First-principles data

1. InSbGeTe4, Cd substituting for In in a sheet, on 1 of 4 sublattice sites: HSE06 (remark: doubtful) net spin moment of the cell 1 μB
2. TaOCl2Br (C2/m, #12), Se substituting for Cl (2-fold site), on 1 of 12 sublattice sites: optB88-vdW net spin moment of the cell 1.001 μB, largest spin moment on one atom 0.519 μB
3. BaAl4S7 (Pmn21, #31), As substituting for S (site 3 of 4), on 1 of 14 sublattice sites: r²SCAN+rVV10 net spin moment of the cell 1 μB, largest spin moment on one atom 0.382 μB
4. CuAlTe2 (I-42d, #122), Hf substituting for Cu, on 1 of 10 sublattice sites: HSE06 net spin moment of the cell 3 μB, largest spin moment on one atom 1.099 μB
5. Ta2VFe (P4/mmm), Pt substituting for Fe, 1 in 8: PBEsol (remark: doubtful) net spin moment of the cell 1.935 μB
6. ramsdellite TiO2, Re substituting for Ti, on 1 of 8 sublattice sites: RS-DDH net spin moment of the cell 3 μB, largest spin moment on one atom 2.411 μB
7. BaTiO3 (Amm2, #38), Mo substituting for Ti, on 1 of 8 sublattice sites: Hartree-Fock net spin moment of the cell 2 μB, largest spin moment on one atom 1.383 μB
8. GaAl6P7 (R3, #146), neutral Al-site vacancy (site 2 of 2), 28-atom host supercell: r2SCAN net spin moment of the cell 3.001 μB, largest spin moment on one atom 0.296 μB
9. Hg2OCl (P-1, #2), N substituting for O, on 1 of 8 sublattice sites: vdW-DF-C09 net spin moment of the cell 1 μB, largest spin moment on one atom 0.843 μB
10. benitoite-type BaSi4O9, W substituting for Si (4-fold site), on 1 of 8 sublattice sites: OFR2 net spin moment of the cell 2 μB, largest spin moment on one atom 1.508 μB
11. NaAu3TiTe4 (P-43m), neutral Ti vacancy, 36-atom cell: TASK (remark: doubtful: the moment doesn't fit the electron count, so bands are partly filled on this k-mesh) net spin moment of the cell 2.445 μB, largest spin moment on one atom 0.246 μB
12. Cd2Zn3S2Se3 (Cm, #8), neutral Zn-site vacancy (next to 3 S and 1 Se), 30-atom host supercell: r²SCAN+D3(BJ)-ATM (remark: doubtful: the moment doesn't fit the electron count, so bands are partly filled on this k-mesh) net spin moment of the cell 0.875 μB, largest spin moment on one atom 0.146 μB